{"compound": "TaMo4", "space_group": "I4/m, tetragonal", "method": "r²SCAN", "formation enthalpy [eV per atom]": -0.11}
{"compound": "ordered MgTe0.25Se0.75", "space_group": "P3m1, trigonal", "method": "HSE06", "calculated lowest direct bandgap [eV]": 2.57, "calculated SOC-corrected band gap [eV]": 2.28}
{"compound": "Ca5P3", "space_group": "P6_3/mcm, hexagonal", "method": "r²SCAN+rVV10", "formation enthalpy [eV per atom]": -1.28}
{"compound": "Ba3ZnRu2O9", "space_group": "P6_3/mmc, hexagonal", "method": "r²SCAN", "mass density [g/cm³]": 6.67, "ΔE vs. competing phases [meV per atom]": -68, "cohesive energy [eV per atom]": 5.18}